Formula & Space group & System & Theory & Computed smallest direct gap [eV] \\
\hline
zircon-type ScAsO4 & I41/amd & (110) surface, 7.1 Å film & HSE & 5.216 \\
ordered Mg$_{0.2}$Cd$_{0.8}$O(100) surface & I$\bar{4}$ & 11.8 Å thin film & HSE03 & 0.768 \\
ordered GaAs$_{0.8}$Sb$_{0.2}$(100) surface & I$\bar{4}$ & 18.2 Å thin film & DFT-LDA & 0.938 \\
ZrMoN$_{2}$(10$\bar{1}$0) surface & P31m & 6.0 Å thin film & HISS & 0.247 \\